formula & symmetry & theory & remark & formation enthalpy [eV atom⁻¹] \\
\hline
AuCrTe₂ & P3̄m1, no. 164 & rSCAN & doubtful: it includes the strain energy of another functional's geometry & -0.13 \\
O₂SeSr₃ & P3̄m1, no. 164 & WC & - & -2.43 \\
Gd4Mn3Ga8Sn8 & P4/mmm & PBE+U & - & -0.29 \\
NbMo & Pm-3m & GGA-PBEsol & - & -0.13 \\
O₅TaV & Pm, no. 6 & r²SCAN & doubtful: it includes the strain energy of another functional's geometry & -2.68 \\
Ga₄Nb₃Ta₃ & Amm2, no. 38 & GGA-PBE & - & -0.29 \\
Ge₃Ni₂Pt₄ & Amm2, no. 38 & GGA-PBE & - & -0.31 \\
GeSnTe₂ & R3̄m, no. 166 & GGA-PBEsol & - & -0.19 \\
TiWGe2Si2 & C2 & MACE-MPA-0 (machine-learned potential) & - & -0.29 \\
SeTeZn₂ & R3m, no. 160 & GGA-PBE & - & -0.56 \\
Cu2MgHfSe4 & P-3m1 & GGA-PBE & doubtful: it includes the strain energy of another functional's geometry & -0.55 \\
Ba4AuCrO6 & Cmcm & PBE+U & - & -2.42 \\
B₆Mg₂Ti & C2/m, no. 12 & GGA-PBE & - & -0.39 \\
CdMg₂O₆Zn₃ & P3m1, no. 156 & optB88-vdW & doubtful: it includes the strain energy of another functional's geometry & -2.07 \\
Al₂LaO₆Sc & R32, no. 155 & GGA-PBE & - & -3.20 \\
PbSnSe2 & R-3m & GGA-PBE & - & -0.49 \\